Simulation summary

Cs$_{2}$ZrF$_{6}$ (caesium hexafluorozirconate) in P$\bar{3}$m1, (10$\bar{1}$0) facet, 10.7-Å-thick slab by SevenNet-0+D3(BJ) (machine-learned potential) -> surface energy σ 0.27 J/m2
Al2 Co1 Ir1 in Fm$\bar{3}$m, (110) facet, 6.2-Å-thick slab by GGA-PBEsol -> surface energy σ 2.29 J/m2
CaI$_{2}$ (calcium diiodide) in Pnnm, (001) facet, 11.4-Å-thick slab by DFT-LDA -> electron affinity (EA) 2.74 eV
β-indium(II) selenide in P6$_{3}$/mmc by SevenNet-0+D3(BJ) (machine-learned potential) -> formation energy -0.50 eV per atom [measured: InSe (rhombohedral, R3m): formation enthalpy -118 kJ/mol (298 K)]